DFT results

formula  symmetry  method  crystallographic density D$_{x}$ [g/cc]  mean nearest-neighbor separation [Å]  a [Å]  cell length c [Å]  average nearest-neighbor distance at the 6-coordinate Ag site [Å]
Ag$_{2}$RhO$_{2}$F  P-3m1  r2SCAN meta-GGA  8.145  2.254  3.065  9.262  2.520